Simulation summary

Compound  Symmetry  Case  Method  Remark  Result
otherwise H-passivated Si(001)-2×1 surface with rebonded SB steps  -  reaction GeCl2(g) → GeCl2* (addition to dangling bonds; the Ge atom bridges the two sites) at two neighbouring rebonded atoms at a step's foot (bare Si and bare Si), lateral cell area of 4.73 nm²  r2SCAN+rVV10  not checked against measurements; other bonds change too  reaction energy (from the separated reactants to the product) -2.19 eV
nickel  Fm-3m  diffusion of interstitial hydrogen, ferromagnetic, highest transition state on the 3D diffusion path, H with 3 Ni neighbors  RPBE  rough, from a coarse k-mesh  relaxation volume 3.3 Å³
SiCl2N(C(CH3)(NCH3))(CH3)_ad → Me-amd_ad + SiCl2_ad at the (011) surface of IrSi (Si-terminated, axis convention b < a < c)  -  Me-amd: N,N'-dimethylacetamidinate  RPBE//rev-vdW-DF2  -  activation barrier from the adsorbed reactant 0.98 eV
gaseous Y(EtCp)3  -  name: tris(ethylcyclopentadienyl)yttrium  ωB97M-V//ωB97X-D3(BJ)  not checked against measurements; more diffuse functions might bind the anion more  adiabatic electron affinity 0.21 eV; anion vertical detachment energy 0.16 eV
amorphous BN (sp²-bonded) containing one interstitial Ga atom  -  total charge +1, sample mean over the set of cells  DFT (r2SCAN)  the glass is a bond-switching model  Bader charge of Ga (at the start of migration) 0.93 e; net spin moment (at the start of migration) 0 μB; distance from Ga to its nearest atom (at the start of migration) 2.01 Å; strain energy of the glass (at the start of migration) -0.01 eV
a-InGaZnO (In:Ga:Zn = 2:3:1)  -  O atom (neighbours Ga at 1.90 Å (which has 4 O), Ga at 1.93 Å (3 O), Zn at 2.12 Å (5 O), In at 2.48 Å (6 O); 2.84 Å from the defect) at an O vacancy (charge +1; the missing O was bonded to 1 In and 2 Ga; nearest metals Ga at 1.7 Å, In at 2.1 Å, Ga at 2.6 Å, Ga at 2.6 Å and Ga at 3.4 Å)  DFT (r2SCAN)  a learned potential made the glass; this form is never the stable one in HSE06  net s spin on the atom (in its PAW sphere) 0.008 electrons; net p spin on the atom (in its PAW sphere) 0.072 electrons
IGZO  P2/m  phosphorus at the oxygen position, Ga/Zn row ordering, q = -1, point group Cs  HSE06 at r2SCAN's lattice  the structure may be metastable in r2SCAN  bond length P-Zn (at the defect) 2.171 Å
Cu_3/Si0.5Ge0.5(100)-(2×1) with each surface dimer atom capped by one H  -  most stable cluster geometry obtained, surface reaction not included  rev-vdW-DF2  the same calculation in r2SCAN+rVV10 missed its lab check; an atom lies within the surface; includes the cost of raising sunken adatoms to the surface; rests on an intact structure that is metastable against reacting with the surface; the flat form isn't level  binding energy per atom against isolated adatoms (positive if bound) 0.50 eV; energy to detach one atom as an isolated adatom 0.63 eV
amorphous SiO2 with 4.1 OH per nm²  -  reaction O-H* + O-GaMe2* → (O)2GaMe* + CH4 (later ligand exchange; following O-H* + GaMe3 → O-GaMe2* + CH4; the grafted Ga is bonded to one O and one OH of the surface), 1.45 nm² cell  ωB97M-V//r2SCAN+rVV10  r2SCAN+rVV10 missed its lab check on barriers; one patch of a glass that a learned potential made  activation barrier 1.42 eV; reverse barrier (from the adsorbed products) 1.62 eV
pristine Rh(111)  -  Mo atom (in Cl4Mo; bonded to 4 Cl, and to 3 Rh of the surface) of the adsorbed product of the step MoCl5 → MoCl4* + Cl*, θ = 1.01 nm⁻²  r2SCAN on r2SCAN+rVV10 geometries  the product may have lower forms; may include a change of magnetic state  Bader charge of Mo (with the core hole, counting its charge) 1.06 e; local spin moment of Mo (with the core hole) 1.76 μB; adsorbate's gain of Bader electrons with the core hole (which overstates the charge transfer) 1.17
AlN(0001), with NH2 on three in four of the top Al atoms and NH3 on the rest, carrying the product of N-H* + MoOCl4 → N-MoOCl3* + HCl  -  reaction MoOCl3* + H2 → MoHOCl2* + HCl, 1.00 nm² cell, gas at 10 Pa  transition-state theory on ωB97M-V//r2SCAN+rVV10  not checked against measurements; the polar slab has an unscreened field; the precursor's own reaction is doubtful; the reference surface relaxed to a lower form  log10 of the net rate per site in s⁻¹, ignoring competing reactions (150 °C) -11.1; log10 of the net rate per site in s⁻¹, ignoring competing reactions (250 °C) -8.5; log10 of the net rate per site in s⁻¹, ignoring competing reactions (350 °C) -6.7; log10 of the net rate per site in s⁻¹, ignoring competing reactions (450 °C) -5.4
bare Cu(111) surface  -  trimethylaluminium adsorbed on a full inhibitor layer of butanethiol (bound by BuSH → C4H9S* + ½ H2; 6.1 per nm²), slab cell with a surface area of 1.48 nm²  rev-vdW-DF2//r2SCAN+rVV10  not checked against measurements  molecular adsorption energy (negative if bound) -0.31 eV
aqueous equilibrium [In(H2O)6]³⁺ + C6H4N3⁻ ⇌ [In(C6H4N3)(H2O)6]²⁺  -  ligand, in any protonation state: benzotriazole  PBE0-D3(BJ)/SMD//B3LYP-D4 with no outer waters  the same calculation in ωB97M-V/SMD missed its lab check; the method's mean absolute error on like measurements is 8.8 log units  log10 of the binding constant at 25 °C 9.6
the gas-phase ligand exchange MoOF4 + AlH(CH3)2 → MoH(O)F3 + Al(CH3)2F  -  -  ωB97X-D3(BJ)  -  reaction entropy at 298 K and 1 bar 18.5 J/(mol K); zero-point contribution to the reaction enthalpy 4.1 kJ/mol
α-alumina  -  nitrogen at the oxygen position, charge +2, spin 1/2, about C1 symmetry, nucleus: Al with 5 O at 1.83 to 1.96 Å and 1 N at 2.11 Å, 2.11 Å from the atom with the most spin  r2SCAN on HSE06 geometries  the isotropic part lacks core polarization  isotropic ²⁷Al hyperfine coupling a -16.1 MHz; axial ²⁷Al hyperfine coupling b (A∥ = a + 2b) 2.13 MHz
C at the coincidence interface of Cu(111) with N-terminated WC-type TaN(0001)  -  one solute atom per 0.66 nm², matched at 4:3 surface cells, rotated by 30°, TaN strained by -0.6% and -0.6%  DFT (PBEsol)  not checked against measurements; an idealized interface, with no sites tried inside the TaN  segregation energy from an interstitial site in bulk Cu (negative if bound) (most stable site) -0.29 eV